Calculated properties

4H-SnS2, ε = +2% along [11-20], all other strain components zero by r²SCAN+D3(BJ) → median optical transition energy 5.788 eV, E_strain 3.569 meV per atom, uniaxial stress (tension positive) 2.514 GPa
AgCu3Sn3 (#107) by DFT-PBEsol → enthalpy of formation 0.1 eV per atom